Calculated properties

SevenNet-l3i5 (machine-learned potential) gives Hf2ZrSnS8 in R3m a minimum optical phonon frequency ω_min at the Γ point (imaginary modes negative) of 28.69 cm⁻¹.
SevenNet-0 (machine-learned potential) predicts that MoRhNi2 in P3m1 has a minimum optical phonon frequency ω_min at the Γ point (imaginary modes negative) of 63.80 cm⁻¹.
PBEsol gives NaCrSe2 in R-3m (+1.5% shear strain between [0001] and [1-100]) a minimum optical phonon frequency ω_min at the Γ point (imaginary modes negative) of 118.6 cm⁻¹.
PET-OMat-S (machine-learned potential) predicts that ordered Nb0.5Ta0.5C in P4/mmm has a minimum optical phonon frequency ω_min at the Γ point (imaginary modes negative) of 165.9 cm⁻¹.
MACE-MPA-0 (machine-learned potential) predicts that KScO2 in R-3m ((0001) plane strained biaxially by -0.8%) has a minimum optical phonon frequency ω_min at the Γ point (imaginary modes negative) of 115.3 cm⁻¹.
r2SCAN gives cadmium selenide (CdSe) in P63/mmc a minimum optical phonon frequency ω_min at the Γ point (imaginary modes negative) of 57.17 cm⁻¹.
PBE+D3(BJ) predicts that In4GaP2Sb3 in R3m has a minimum optical phonon frequency ω_min at the Γ point (imaginary modes negative) of 24.89 cm⁻¹.
EAM (force field) gives Ti2TaCo6Pt3 in Pmm2 a minimum optical phonon frequency ω_min at the Γ point (imaginary modes negative) of 67.99 cm⁻¹.
PBE+D3(BJ) predicts that 1T-hafnium diselenide in P-3m1 (+1.5% biaxial strain parallel to (0001), zero out-of-plane strain) has a minimum optical phonon frequency ω_min at the Γ point (imaginary modes negative) of 99.06 cm⁻¹.
PBE gives Sr2TlAsI2 in P-6m2 (+1.5% biaxial strain in the (0001) plane) a minimum optical phonon frequency ω_min at the Γ point (imaginary modes negative) of 30.08 cm⁻¹.
PET-OMat-S (machine-learned potential) gives Fe2CoPt in R3m a minimum optical phonon frequency ω_min at the Γ point (imaginary modes negative) of 52.94 cm⁻¹.
PET-OMat-S (machine-learned potential) predicts that ZrWO5 in Pm has a minimum optical phonon frequency ω_min at the Γ point (imaginary modes negative) of 40.76 cm⁻¹.
PET-MAD-S 1.6 (machine-learned potential) predicts that ordered Si0.5Ge0.25Sn0.25 in Pmm2 ((001) plane strained biaxially by +2%) has a minimum optical phonon frequency ω_min at the Γ point (imaginary modes negative) of 94.48 cm⁻¹.
WC gives tetragonal magnesium fluoride (uniaxial [100] strain of -4.5%, laterally clamped) a minimum optical phonon frequency ω_min at the Γ point (imaginary modes negative) of 101.5 cm⁻¹.
PBEsol gives InGa3Al2P6 in P-4m2 ((110) plane strained biaxially by -3%) a minimum optical phonon frequency ω_min at the Γ point (imaginary modes negative) of 56.84 cm⁻¹.
PET-MAD-S 1.6 (machine-learned potential) predicts that CsPbBr2Cl in P4/mmm ((110) plane strained biaxially by -2%) has a minimum optical phonon frequency ω_min at the Γ point (imaginary modes negative) of -32.86 cm⁻¹.
r2SCAN+D3(BJ)-ATM predicts that potassium trisulfide (K2S3) in Cmc21 ((001) plane strained biaxially by +3%) has a minimum optical phonon frequency ω_min at the Γ point (imaginary modes negative) of 63.65 cm⁻¹, a direction-averaged optical dielectric constant of 3.703 and a polarization-averaged long-wavelength refractive index of 1.924.
PBEsol gives ordered NiS0.5Se0.5 in P-6m2 (P = 3 GPa) a minimum optical phonon frequency ω_min at the Γ point (imaginary modes negative) of 103.8 cm⁻¹.
SevenNet-0+D3(BJ) (machine-learned potential) predicts that Cs5LiS6 in Amm2 (remark: doubtful: it relaxed to a cell whose proportions differ from the given one's by over 8%) has a minimum optical phonon frequency ω_min at the Γ point (imaginary modes negative) of -84.94 cm⁻¹.
PBEsol predicts that Ga2Al2SbAs3 in P-4m2 has a minimum optical phonon frequency ω_min at the Γ point (imaginary modes negative) of 58.25 cm⁻¹.
r2SCAN gives Sn2CGe in P-4m2 a minimum optical phonon frequency ω_min at the Γ point (imaginary modes negative) of 75.97 cm⁻¹.
PBEsol predicts that ZnSnSSe in P3m1 has a minimum optical phonon frequency ω_min at the Γ point (imaginary modes negative) of 38.03 cm⁻¹.
PBEsol gives Zn2SSe in P3m1 (+2.4% biaxial strain in the (0001) plane, other dimensions held) a minimum optical phonon frequency ω_min at the Γ point (imaginary modes negative) of 39.94 cm⁻¹.
SevenNet-0 (machine-learned potential) gives IrCu2Ti in F-43m a minimum optical phonon frequency ω_min at the Γ point (imaginary modes negative) of 99.61 cm⁻¹.